Computed values

a near-interface V_P at the Al$_2$O$_3$/InP(001) interface, In-terminated (2.0 Å deep in InP, measured from interface 1 (upper cation-terminated (001) face of InP against Al$_2$O$_3$), 4 In neighbours) was studied in HISS (remark: one site in one model; shallow levels aren't counted; includes a wider rearrangement of the stack; a charge may be bound only by the small cell), where its q(E$_F$ = E$_{VBM}$), InP equals 3 e and its stable defect charge state at E$_F$ = E$_C$ of InP equals -1 e.